Simulation summary

compound	symmetry	system	theory	remark	substitution energy E_sub [eV]
Pd2Au2Al	I4/mmm	Zn substituting for Al, 1 in 5	r2SCAN	-	0.8
HgCdMg2Se4	I-42m	As atom occupying a Se lattice site, 1 in 16	r2SCAN+D3(BJ)-ATM	doubtful: it includes the strain energy of another functional's geometry	2.4
GaCuPd2Sc4	R-3m	Ge atom occupying a Ga lattice site, 1 in 4	PBEsol	-	-0.3
Al2MnSi	P63/mmc	Zn atom occupying an Al lattice site, 1 in 16	PBEsol	-	0.5
ScLa3O	R-3m	S atom occupying an O lattice site, 1 in 7	r2SCAN	-	2.4
YAsO	Cm	S atom occupying an O lattice site, 1 in 10	SevenNet-l3i5 (machine-learned potential)	doubtful	4.1
In2Ga3Al3Sb8	P1	Sn substituting for Sb (site 6 of 8), 1 in 16	MACE-MPA-0 (machine-learned potential)	-	0.5
Ga4N3As	Pm	P atom occupying an As lattice site, 1 in 4	LDA	doubtful: it includes the strain energy of another functional's geometry	-0.7
GaCuY2	P4/mmm	Li atom occupying a Ga lattice site, 1 in 8	AM05	doubtful: it includes the strain energy of another functional's geometry	1.3
HfAg2RbCsSe4	P2	Ta atom occupying a Hf lattice site, 1 in 4	LDA	doubtful: it includes the strain energy of another functional's geometry	2.9
InGa2P3	P3m1	Si substituting for Ga (site 3 of 4), 1 in 12	HSE06	doubtful: it includes the strain energy of another functional's geometry	1.8
Tl4SiS4	Cc	Cd atom occupying a Tl lattice site (site 1 of 4), 1 in 16	SevenNet-l3i5 (machine-learned potential)	-	0.3
SnCu2Cl6	R3	I atom occupying a Cl lattice site (site 2 of 2), 1 in 24	LDA	doubtful: it includes the strain energy of another functional's geometry	0.6
CoMg4	I4/m	Cd atom occupying a Mg lattice site, 1 in 20	PBEsol	-	-0.2
Ni4Pd3Ge4	Imm2	Sb atom occupying a Ge lattice site (9-fold site), 1 in 12	r2SCAN+SOC	doubtful: it includes the strain energy of another functional's geometry	0.6
dihafnium sulfide	P63/mmc	Sb atom occupying a Hf lattice site, 1 in 16	r2SCAN+rVV10	-	1.7